First-principles data

At the r2SCAN+rVV10 level, monoclinic NdBrCl₂ in No. 11 shows a conduction-band effective mass of 1.20 m_e.
According to r2SCAN, tetragonal Ni₄Hf₃As₄ in No. 121 has a conduction-band effective mass of 0.60 m_e.
According to r2SCAN, rhombohedral GaAuS₂ in No. 166 has a conduction-band effective mass of 0.27 m_e.
At the r2SCAN level, orthorhombic Ga₃Na₈RbP₆ in No. 62 shows a conduction-band effective mass of 1.40 m_e.
According to r2SCAN+rVV10, orthorhombic CuTl₃O₂ in No. 58 has a conduction-band effective mass of 0.35 m_e.
According to r2SCAN+rVV10, monoclinic CaLiI₃ in No. 11 has a conduction-band effective mass of 0.80 m_e.
According to r2SCAN+U, monoclinic GaFeBi₂O₆ in No. 8 has a conduction-band effective mass of 0.43 m_e.
At the r2SCAN level, tetragonal PtK₂Cl₄F₂ in No. 139 shows a conduction-band effective mass of 0.94 m_e.
According to r2SCAN+rVV10, orthorhombic AlTlCl₄ in No. 62 has a conduction-band effective mass of 1.00 m_e.
At the r2SCAN+rVV10 level, KLiAg2I4 in I222 shows a conduction-band effective mass of 0.43 m_e.
At the r2SCAN+rVV10 level, monoclinic Ho₂(CO₃)(OH)₄ in No. 14 shows a conduction-band effective mass of 0.65 m_e.
At the r2SCAN+rVV10 level, C8H8N2OS in P-1 shows a conduction-band effective mass of 4.90 m_e.
According to r2SCAN, V2O2(CN2) in P-3m1 has a conduction-band effective mass of 3.20 m_e.
According to r2SCAN+rVV10, triclinic TaPCl₁₀ in No. 2 has a conduction-band effective mass of 1.90 m_e.
According to r2SCAN+rVV10, triclinic C₂₂H₁₄N₄O₄ in No. 2 has a conduction-band effective mass of 4.30 m_e.
At the r2SCAN level, monoclinic TlK₂Cs₃F₆ in No. 12 shows a conduction-band effective mass of 0.91 m_e.